First-principles data

a-InGaZnO4 model prepared by cooling at 3 K/ps, In atom (bonded to 5 O; to 6 O without the defect; 2.53 Å from the defect) at an O vacancy (charge 0; the missing O was bonded to 1 In, 1 Ga and 2 Zn; nearest metals Ga at 1.6 Å, Zn at 1.9 Å, Zn at 2.5 Å, In at 2.5 Å and Ga at 3.5 Å) / DFT (r2SCAN) (remark: such values missed their lab check, which had only other elements; a learned potential made the glass) / ¹¹⁵In NMR quadrupolar coupling parameter C_Q -440 MHz / η_Q 0.68